compound; system; theory; remark; S–T gap (E_singlet − E_triplet) [kJ mol⁻¹]
gaseous IrO(hfac)(CO); hfac: hexafluoroacetylacetonate; PBE0-D3(BJ)//ωB97X-D3(BJ); "the singlet is spin-contaminated, so the true gap may be twice this; strong spin-orbit coupling is left out"; 27.6